PtCuAl [F-43m, cubic]; PET-OMat-S (machine-learned potential) (remark: without LO-TO splitting); maximum zone-center phonon frequency (no LO-TO splitting): 254 cm^-1